{"compound": "Rh-Co compound RhCo3", "space_group": "P-6m2", "system": "at the lattice parameters of FeCo3", "method": "PBEsol+SOC", "calculated energy band gap [eV]": 0.00}
{"compound": "Ti4MoSe8", "space_group": "C2/m", "method": "PBEsol", "average DOS within approximately ±0.4 eV of the Fermi level [states/eV per atom]": 0.627, "degree of spin polarisation around E_F [%]": -4.14, "maximum local spin moment [Bohr magnetons]": 1.049}
{"compound": "MoCr4Zn", "space_group": "F-43m", "method": "HSE06", "remark": "without LO-TO splitting", "ω_max(Γ) [cm-1]": 384}
{"compound": "B2 cobalt monosilicide", "system": "+1.6% axial strain in the [001] direction", "method": "rSCAN", "remark": "doubtful: the average over energy may be far from the value at the Fermi level itself, and can even change the other way", "average DOS within approximately ±0.2 eV of the Fermi level [states/eV per atom]": 0.499}
{"compound": "Sn4Se3Te", "space_group": "Cmmm", "system": "-1.2% biaxial strain in the (010) plane", "method": "PBEsol", "strain energy per atom [meV atom⁻¹]": 3.956, "mean in-plane normal stress in the tension-positive convention [GPa]": -1.956}
{"compound": "sodium mercury phosphide Na4HgP2", "space_group": "R-3m", "system": "-0.75% axial strain in the [0001] direction", "method": "LDA", "effective mass of electrons [m0]": 0.21}
{"compound": "SrAg6F8", "space_group": "R-3", "method": "PET-MAD-S 1.6 (machine-learned potential)", "volume per atom [Å³ per atom]": 15.6}
{"compound": "In3AuSb4", "space_group": "P4/mmm", "method": "PET-MAD-S 1.6 (machine-learned potential)", "volume per atom [Å³ per atom]": 26.9}
{"compound": "strontium nickel palladium silicide SrNiPdSi", "space_group": "P-6m2", "method": "PBEsol", "average DOS within approximately ±0.2 eV of the Fermi level [states/eV per atom]": 0.551, "total energy with respect to the R3m structure [meV atom⁻¹]": -1.25}
{"compound": "WO2", "space_group": "Pbca", "experimental value": "WO2 (P21/c): density 10.8 g/cm³", "method": "r2SCAN", "calculated density [g cm⁻³]": 10.75, "mean nearest-neighbour distance [angstrom]": 2.000, "lattice parameter a [angstrom]": 4.718, "lattice parameter b [angstrom]": 9.915, "c-axis length [angstrom]": 5.699, "avg. NN distance at the W site (6 neighbors) [angstrom]": 2.030}
{"compound": "yttrium bismuth telluride Y4BiTe3", "space_group": "Fmmm", "method": "PBEsol", "calculated energy band gap [eV]": 0.00}
{"compound": "calcium gallium germanide CaGaGe", "space_group": "P63/mmc", "method": "PBEsol", "formation energy per atom [eV/atom]": -0.56}